{"formula": "tetragonal Co4MnGe6", "sg": "No. 121", "xc": "DFT-PBEsol", "electrical resistivity along the a axis at 300 K [micro-ohm cm]": 48, "resistivity parallel to c at 300 K [micro-ohm cm]": 72}
{"formula": "tetragonal CuZrSi2", "sg": "No. 129", "xc": "DFT (r2SCAN)", "electrical resistivity along the a axis at 300 K [micro-ohm cm]": 19, "resistivity parallel to c at 300 K [micro-ohm cm]": 36}
{"formula": "tetragonal ZnRu3Y4", "sg": "No. 123", "xc": "DFT (r2SCAN)", "electrical resistivity along the a axis at 300 K [micro-ohm cm]": 17, "resistivity parallel to c at 300 K [micro-ohm cm]": 9.0}
{"formula": "CaLaPtZn", "sg": "Amm2", "xc": "PBEsol with spin–orbit coupling", "electrical resistivity along the a axis at 300 K [micro-ohm cm]": 45, "300 K resistivity in the b direction [micro-ohm cm]": 49, "resistivity parallel to c at 300 K [micro-ohm cm]": 51}
{"formula": "CoPt5", "sg": "P4/mmm", "xc": "DFT-PBEsol", "electrical resistivity along the a axis at 300 K [micro-ohm cm]": 11, "resistivity parallel to c at 300 K [micro-ohm cm]": 16}
{"formula": "tetragonal Zn3Pt", "sg": "No. 139", "xc": "PBEsol with spin–orbit coupling", "electrical resistivity along the a axis at 300 K [micro-ohm cm]": 9.1, "resistivity parallel to c at 300 K [micro-ohm cm]": 17}
{"formula": "Ti4N5", "sg": "I4/m", "xc": "DFT (r2SCAN)", "electrical resistivity along the a axis at 300 K [micro-ohm cm]": 85, "resistivity parallel to c at 300 K [micro-ohm cm]": 64}
{"formula": "orthorhombic Au2Ca", "sg": "No. 74", "xc": "DFT (r2SCAN)", "electrical resistivity along the a axis at 300 K [micro-ohm cm]": 10, "300 K resistivity in the b direction [micro-ohm cm]": 19, "resistivity parallel to c at 300 K [micro-ohm cm]": 13}
{"formula": "hexagonal Fe4TmB", "sg": "No. 191", "xc": "DFT-PBEsol", "electrical resistivity along the a axis at 300 K [micro-ohm cm]": 35, "resistivity parallel to c at 300 K [micro-ohm cm]": 27}
{"formula": "Y3Ir2In3", "sg": "P-62m", "xc": "PBEsol with spin–orbit coupling", "electrical resistivity along the a axis at 300 K [micro-ohm cm]": 85, "resistivity parallel to c at 300 K [micro-ohm cm]": 46}
{"formula": "hexagonal AlSrSi", "sg": "No. 187", "xc": "DFT (r2SCAN)", "electrical resistivity along the a axis at 300 K [micro-ohm cm]": 40, "resistivity parallel to c at 300 K [micro-ohm cm]": 110}
{"formula": "hexagonal AlNi2Si", "sg": "No. 194", "xc": "DFT (r2SCAN)", "electrical resistivity along the a axis at 300 K [micro-ohm cm]": 4.9, "resistivity parallel to c at 300 K [micro-ohm cm]": 9.1}
{"formula": "tetragonal Au2Y3", "sg": "No. 127", "xc": "PBEsol with spin–orbit coupling", "electrical resistivity along the a axis at 300 K [micro-ohm cm]": 350, "resistivity parallel to c at 300 K [micro-ohm cm]": 140}
{"formula": "orthorhombic Al4Ru3Ni", "sg": "No. 47", "xc": "DFT (r2SCAN)", "electrical resistivity along the a axis at 300 K [micro-ohm cm]": 11, "300 K resistivity in the b direction [micro-ohm cm]": 7.7, "resistivity parallel to c at 300 K [micro-ohm cm]": 10}
{"formula": "tetragonal Sn2ZnY", "sg": "No. 129", "xc": "PBEsol with spin–orbit coupling", "electrical resistivity along the a axis at 300 K [micro-ohm cm]": 27, "resistivity parallel to c at 300 K [micro-ohm cm]": 51}
{"formula": "Sc3Ge2", "sg": "P4/mbm", "xc": "DFT (r2SCAN)", "electrical resistivity along the a axis at 300 K [micro-ohm cm]": 50, "resistivity parallel to c at 300 K [micro-ohm cm]": 150}